DFT results

Formula	Symmetry	System	Functional	Result
U₂Co₃Be	No. 194	(112̄2)-oriented surface, spin-paired calculation	DFT-PBEsol	surface energy 2.56 J/m²
YAgTe₂	No. 156	-	r2SCAN+rVV10	elastic shear modulus 13 GPa; Young's modulus 35 GPa